DFT results

According to r2SCAN+rVV10, GaN(0001), with OH on three in four of the top Ga atoms and H2O on the rest, after adsorbing 3.8 HCl per nm² (1.05 nm² cell) (remark: a rebuilt layer, which a real surface needn't reach; from a provisional projection; the polar slab has an unscreened field; the starting surface has a lower form) has an ICOHP before modification, averaged over the intact back bonds between N and lifted surface Ga bound to 1 added Cl of -5.64 eV and a mean ICOHP of unbroken Ga–N backbonds after surface modification (lifted surface Ga bound to 1 added Cl) of -4.37 eV.